{"formula": "Zr3V2Ge3", "sg": "P63/mcm", "xc": "r2SCAN with spin–orbit coupling", "magnetic anisotropy energy density [MJ/m³]": -0.72, "E_MCA [meV per magnetic atom]": -0.31}
{"formula": "C₁₅H₁₀BrFO", "sg": "P1̄, #2", "xc": "r2SCAN+rVV10", "nearest-neighbour bond length d(C–H) [Å]": 1.08, "nearest-neighbour bond length d(C–O) [Å]": 1.23, "smallest carbon–carbon separation d_min [Å]": 1.35, "nearest-neighbour bond length d(C–F) [Å]": 1.35, "nearest-neighbour bond length d(C–Br) [Å]": 1.90}
{"formula": "LiCr2AsO6", "sg": "R3", "xc": "r2SCAN+U", "volume magnetization μ0M [T]": 0.73}
{"formula": "V₃Rh₅ intermetallic", "sg": "Cmmm, #65", "xc": "DFT (r2SCAN)", "V 3d partial density of states at the Fermi level per eV per V atom": 0.93, "Rh 4d partial density of states at the Fermi level per eV per Rh atom": 0.40}
{"formula": "sodium thallium chloride (NaTlCl₂)", "sg": "R3̄m, #166", "xc": "r2SCAN+rVV10", "cell volume per atom [A^3/atom]": 26.4}
{"formula": "zinc chromium plutonium oxide (ZnCrPuO₆)", "sg": "P3̄1c, #163", "xc": "r2SCAN+U", "⟨V_Bader⟩(Zn) [Å3]": 9.1, "⟨V_Bader⟩(Cr) [Å3]": 7.4, "⟨V_Bader⟩(Pu) [Å3]": 13.1, "⟨V_Bader⟩(O) [Å3]": 12.1}
{"formula": "yttrium palladium scandium selenide (YPdScSe₃)", "sg": "Cmcm, #63", "xc": "DFT (r2SCAN)", "cell volume per atom [A^3/atom]": 21.1}
{"formula": "ZrTiCo11", "sg": "Imm2", "xc": "DFT (r2SCAN)", "remark": "metallic, and in good metals electrons carry most of the heat", "ratio of bulk to shear moduli (K/G)": 2.37, "compressional wave velocity [km/s]": 6.00, "shear wave velocity [km/s]": 3.12, "average elastic wave velocity vm [km/s]": 3.49, "characteristic Debye temperature Θ [K]": 452, "κL,min [W/(m·K)]": 1.3}
{"formula": "Ba₂TeSe", "sg": "Pmmn, #59", "xc": "r2SCAN+rVV10 shifted to the HSE06 gap", "n∞": 2.27, "high-frequency dielectric constant": 5.16, "index of refraction n for 589 nm light": 2.45, "birefringence in the long-wavelength limit": 0.002, "optical birefringence at 589 nm": 0.006, "direct absorption onset at α = 1 μm⁻¹ [eV]": 2.70}
{"formula": "CuLa₂As₃O", "sg": "Pnma, #62", "xc": "DFT (r2SCAN)", "cell volume per atom [A^3/atom]": 21.3}
{"formula": "magnesium molybdenum fluoride (MgMoF₅)", "sg": "P2₁/c, #14", "xc": "r2SCAN+U", "conduction-band density-of-states effective mass [m0]": 3.2, "CB effective density of states at room temperature [cm^-3]": 1.4e+20, "splitting between the lowest CB and the next like-spin CB [eV]": 0.00, "opposite-spin CB edge relative to the overall CB minimum [eV]": 0.47, "effective mass of holes [m0]": 21, "valence-band density-of-states effective mass [m0]": 12}
{"formula": "sodium actinium cobalt oxide (NaAc₄Co₃O₁₂)", "sg": "Im3̄, #204", "xc": "r2SCAN+U", "cell volume per atom [A^3/atom]": 12.2}